Calculated properties

MS2 gives orthorhombic Ti3HfC2N2 (space group Pmmm) (+1% biaxial strain parallel to (001), zero out-of-plane strain) a density of states within about 0.2 eV of the Fermi level of 0.285 states/eV per atom.
r²SCAN gives Sr2CaMgCl8 (space group Immm) a volume of 29.1 Å³ per atom.